{"compound": "step SiH4* + Cl* → SiH3* + HCl* on Si-terminated CoSi2(111) at a pre-existing Cl coverage of 9.9 per nm²", "system": "periodic surface cell of 1.12 square nanometres", "method": "r2SCAN+rVV10//rev-vdW-DF2", "remark": "not checked against measurements; the surface itself rearranges; the layer rearranges into a lower form than its reference; an adsorbed state may be short-lived; the layer has a lower arrangement that the search missed; may include a further rebuilding of the surface", "ΔE_rxn (species adsorbed separately) [eV]": 0.97}
{"compound": "aqueous cleavage of the Si-C bond of Si(OH)2-CH2 in the ring Si(OH)2CH2(SiH2CH2)2 (a cluster model of SiC or SiCO) by HF", "system": "associative pathway, 3 additional explicit waters, etchant concentration 1 mol/L", "method": "r2SCAN-D4/SMD//B3LYP-D4", "remark": "this method missed its lab check", "ΔG(separated reactants → reactant complex) at 25 °C [kJ/mol]": 16.2, "ΔG(separated reactants → TS1) for Si-F formation with 2 H transfers at 25 °C [kJ/mol]": 82.8, "free energy ΔG of the reaction intermediate referenced to infinitely separated reactants (adduct, 25 °C) [kJ/mol]": 71.0, "relative Gibbs energy of TS2 at 25 °C (Si-C cleavage and 2 H transfers, separated reactants = 0) [kJ/mol]": 156.9, "Gibbs free energy of the product complex relative to the separated reactants at 25 °C [kJ/mol]": -84.2}
{"compound": "reaction TaCp(NH)(CO)* → TaCp(NH)* + CO* on N-terminated ε-TaN(10-11)", "method": "r2SCAN+rVV10//rev-vdW-DF2", "remark": "the same calculation in rev-vdW-DF2 missed its lab check", "Ea from the adsorbed reactant [eV]": 1.27}
{"compound": "RuO2(110) clean surface", "system": "reaction MeOH → OMe* + H* (dissociative adsorption), 1.18 nm² simulation cell", "method": "r2SCAN+rVV10", "remark": "r2SCAN+rVV10's magnetism here may be an artefact", "zero-point energy correction to the activation energy from the adsorbed state [eV]": -0.14, "zero-point vibrational contribution to the energy of the activated complex, relative to the separated reactants [eV]": -0.04, "ZPE correction to the adsorption energy of the unreacted adsorbed state [eV]": 0.09, "zero-point vibrational contribution to the energy of reaction, with the separated reactants as the zero of energy and the product as the final state [eV]": 0.06}
{"compound": "wurtzite AlN with Mg and Hf substituting for 12.5% and 12.5% of all cations, respectively, and occupying entire [0001] cation columns", "system": "mechanically free, Al36Mg6Hf6N48 cell, homogeneous polarity inversion along the layered hexagonal pathway", "method": "DFT (PBEsol)", "remark": "the same calculation in r2SCAN+rVV10 missed its lab check; real films switch at far lower fields", "intrinsic coercive field for forward switching, from the steepest slope of the energy path [MV/cm]": 17.7, "intrinsic coercive field from max. dE/dP along the path, backward switching [MV/cm]": 17.0}
{"compound": "gas-phase reaction CH2CCHNH2 → CH2CCH + NH2", "method": "a collision-limit estimate on CCSD(T)//PBE0-D3(BJ) with Lindemann falloff", "remark": "not checked against measurements", "log10 of the upper-bound rate coefficient in s⁻¹ (300 °C, 100 Pa N2 buffer gas)": -11.0}
{"compound": "TiSi2", "space_group": "Fddd", "system": "freestanding 0.62-nm-thick (010)-oriented thin film, shortest axis: a, longest axis: c, atomic layers: 9, termination: Si on both faces (cut 0.72 Å above the next Ti layer), top-face adsorbate: ordered H, coverage: 4.9 atoms/nm², temperature: 300 K, transport direction: [100]", "method": "r2SCAN meta-GGA", "remark": "not checked against measurements", "G_ball/W (ΔEF = -0.2 eV) [G₀/nm]": 2.71, "G_ball/W (ΔEF = -0.1 eV) [G₀/nm]": 2.33, "G_ball/W (ΔEF = +0.1 eV) [G₀/nm]": 2.66, "G_ball/W (ΔEF = +0.2 eV) [G₀/nm]": 4.10}
{"compound": "amorphous indium gallium oxide with an atomic In:Ga ratio of 2:1", "system": "Ga atom (bonded to 6 O; to 5 O without the defect; 2.60 Å from the defect) at an O vacancy (charge +2; the missing O was bonded to 2 In and 2 Ga; nearest metals In at 1.8 Å, Ga at 2.1 Å, In at 2.2 Å, Ga at 2.6 Å and Ga at 3.4 Å)", "method": "HSE06 on r2SCAN geometries", "remark": "such values missed their lab check; a learned potential made the glass; includes a lasting rearrangement of the glass", "⁷¹Ga quadrupolar coupling constant C_Q [MHz]": -18.8}